Sr$_3$MgCu$_3$ (Cmcm, orthorhombic)
functional: DFT-r2SCAN
D(E$_F$): 0.46 per eV per atom

VTe4Br (C2/c)
functional: r2SCAN+rVV10
electron occupation of the 4p subshell per bromine atom: 5.5
DOS-weighted average of E − E$_{VBM}$ over occupied Br 4p states: -2.39 eV

VSb2 (Fddd)
functional: DFT-r2SCAN
worst-axis resistivity scaling figure of merit ρ$_0$ × λ: 194 ×10⁻¹⁶ Ω m²

Y$_6$MnTe$_2$ (P$\bar{6}$2m, hexagonal)
functional: r2SCAN+rVV10
mean Y Bader volume: 21.4 Å3
mean Mn Bader volume: 37.8 Å3
mean Te Bader volume: 40.5 Å3

MgTa$_2$(P$_2$O$_7$)$_3$ (P2$_1$/c, monoclinic)
functional: DFT-r2SCAN
magnitude of C$_Q$(Ta): 427 MHz
Ta NQR frequency ν$_{NQR}$ (highest line): 86.6 MHz

NiSeO$_2$ (P1, triclinic)
functional: r2SCAN+U shifted to the HSE06 gap
static refractive index n(0): 2.22
high-frequency relative permittivity: 4.92
n(589 nm): 2.36
optical birefringence (λ → ∞): 0.304
birefringence (λ = 589 nm): 0.351
Abbe number (ν$_d$): 8.9

NaLi$_2$PuBr$_8$ (P$\bar{1}$, triclinic)
functional: r2SCAN+rVV10
ΔH$_f$: -1.45 eV/atom

AuSnTe (Pca2$_1$, orthorhombic)
functional: r2SCAN+rVV10
mean Au Bader volume: 24.3 Å3
mean Sn Bader volume: 23.0 Å3
mean Te Bader volume: 30.1 Å3

RbInW$_2$O$_8$ (P$\bar{3}$m1, trigonal)
functional: DFT-r2SCAN
m$_e$*: 5.90 m₀

Tc$_3$Pd (P6$_3$/mmc, hexagonal)
functional: DFT-r2SCAN
ε$_2$^inter(3 eV): 37
ε$_2$^inter(5 eV): 9.5

C$_3$H$_8$BrNPd (P2$_1$/c, monoclinic)
functional: r2SCAN+rVV10
electron occupation of the 2p subshell per nitrogen atom: 4.3
DOS-weighted average of E − E$_{VBM}$ over occupied N 2p states: -5.78 eV
electron occupation of the 1s subshell per hydrogen atom: 0.6
DOS-weighted average of E − E$_{VBM}$ over occupied H 1s states: -5.97 eV
electron occupation of the 4d subshell per palladium atom: 8.9
DOS-weighted average of E − E$_{VBM}$ over occupied Pd 4d states: -1.07 eV

BaRuGaP (P4/nmm, tetragonal)
functional: DFT-r2SCAN
spectral position of the reflectivity minimum: 440 nm
R at the reflectance dip: 34 %